DFT results

With DFT-PBEsol, we obtain for the (110) surface of zinc-blende AlAs in F-43m (16.1 Å film) a calculated energy band gap of 0.90 eV. Experiment gives bulk AlAs (zinc blende, F-43m) a band gap of 2.2 eV (300 K).

With DFT-PBEsol, we obtain for Fr2Cs2CuBr3 in Cmmm, #65 a cell volume per atom of 47.7 Å3/atom.

Calculations on Mo at the In position in thortveitite-type indium pyrosilicate (1 in 6) with RS-DDH yield a calculated ε(lowest unoccupied) − ε(highest occupied) of 3.591 eV, a net spin magnetic moment per cell of 3 μ_B and a highest spin magnetic moment among all atomic sites of 1.996 μ_B.

With MACE-MPA-0 (machine-learned potential), we obtain for Hf5ZrVSb2 in Amm2 an E_f of -0.34 eV per atom.

Calculations on Si substituting for N (site 1 of 5) in Ga2Al2BN5 in Imm2 (10% Si) with rev-vdW-DF2 (remark: doubtful) yield a net spin magnetic moment per cell of 0.218 μ_B and a highest spin magnetic moment among all atomic sites of 0.061 μ_B.

With WC, we obtain for Sb at the Se position in Ag2HgSiS2Se2 in C2, #5 (1 in 8) (remark: doubtful: it includes the strain energy of another functional's geometry) an energy of substitution of 1.29 eV.

With r2SCAN+SOC, we obtain for In at the Ag position in Pt9AgCu2 in P4/mmm, #123 (1 in 4) (remark: doubtful: it includes the strain energy of another functional's geometry) an energy of substitution of -1.54 eV.

Calculations on CaY2Ru(1 1 0) surface in P4/mmm, #123 (12.0 Å film) with DFT-r2SCAN (remark: doubtful) yield a density of states N(E) averaged over approximately EF ± 0.2 eV of 0.885 states/eV per atom.

With DFT-HSE06, we obtain for a (001) slab of AuBiO2 (about 12 Å thick (on the ordered crystal's own axes), with As for the outermost Bi) an E_vac − E_CBM of 4.02 eV.

With DFT-r2SCAN, we obtain for Al4Zr3O12 in R-3 (remark: doubtful) a hole effective mass (harmonic mean over directions) of 1.425 m_0.

With vdW-DF3-opt2, we obtain for SrO4Cl2 in Ccce, #68 an electron effective mass m* of 0.74 m_0.

With HSE12, we obtain for a (10-10) slab of VMoSi (about 12 Å thick (on the ordered crystal's own axes), with Nb for the outermost V) a calculated energy band gap of 0.00 eV.

Calculations on NiAg2Cu4 in R3m, #160 with DFT-r2SCAN yield a density of states N(E) averaged over approximately EF ± 0.2 eV of 0.437 states/eV per atom.

With optPBE-vdW, we obtain for a (0 0 1) slab of foordite (tin niobate) (5.6 Å film) (remark: doubtful: it includes the strain energy of another functional's geometry) a surface energy of 0.55 J/m2.

Calculations on BaCu2Si(10-10) surface in P6_3/mmc, #194 (7.2 Å film) with MGGAC (remark: doubtful) yield a density of states N(E) averaged over approximately EF ± 0.2 eV of 0.272 states/eV per atom.

Calculations on Ga at the Cd position (site 5 of 6) in Cd6SSe2Te3 in Cm, #8 (1 in 18) with DFT-r2SCAN yield a lattice parameter along the a axis of 16.47 Å, a lattice constant b of 4.466 Å, a unit cell dimension c of 10.58 Å, a ⟨dNN⟩ (dopant site, 4-fold coordination) of 2.555 Å and a volume change per atom of -0.213 %.

Calculations on Ce at the Ta position in AlB2-type tantalum diboride in P6/mmm, #191 (25% Ce) with DFT-r2SCAN yield a lattice parameter along the a axis of 3.140 Å, a unit cell dimension c of 3.502 Å, a ⟨dNN⟩ (dopant site, 12-fold coordination) of 2.548 Å and a volume change per atom of 9.691 %.

Calculations on Ce2Br5(0 0 1) surface in P2_1/m, #11 (13.4 Å film) with DFT-PBEsol (remark: doubtful: differences from other cells or methods may come from unequal k-meshes, smearings or other settings) yield a spin polarization around the Fermi energy of 98.95 %.

With r2SCAN+SOC, we obtain for Al2PAs in R-3m, #166 (remark: doubtful: it includes the strain energy of another functional's geometry) an E_f of -0.32 eV per atom.

With DFT-r2SCAN, we obtain for a neutral Y antisite on the Zn site in LaYRu2Zn in Imm2, #44 (30-atom cell, from the pure elements) a formation enthalpy of 0.50 eV.

With DFT-r2SCAN, we obtain for Ge at the Ga position (8-fold site) in La2Pt4PdGa3 in C222, #21 (1 in 9) (remark: doubtful: the cells may differ in a second way, such as a distortion that only some of them made, so their differences needn't come from the stated change) an energy of substitution of -0.08 eV.

With DFT-HSE06, we obtain for Si substituting for Al (site 2 of 3) in Al2S3 in R-3 (1 in 16) a lattice parameter along the a axis of 5.988 Å, a unit cell dimension c of 17.02 Å, a ⟨dNN⟩ (dopant site, 6-fold coordination) of 2.400 Å and a volume change per atom of 0.140 %.

With DFT (LDA), we obtain for a sheet of Mn2NiO8 in P-3 (3 layers) a highest spin magnetic moment among all atomic sites of 1.250 μ_B.

With HSE12s, we obtain for Ni8SnAs2(1 0 0) surface in P-1, #2 (8.2 Å film) a density of states N(E) averaged over approximately EF ± 0.2 eV of 0.417 states/eV per atom.